Compound & Space group & Theory & Remark & Highest-frequency Γ mode without LO–TO splitting [cm-1] \\
\hline
Al$_4$PAs$_3$ & P3m1 & PBEsol & without LO-TO splitting & 429 \\